First-principles data

| Formula | Symmetry | Theory | a-axis lattice constant [angstrom] | b [angstrom] | Cell parameter along the c axis [angstrom] |
|---|---|---|---|---|---|
| AuSc₄SeS₂ | P2/m, No. 10 | r2SCAN | 6.535 | 3.707 | 6.707 |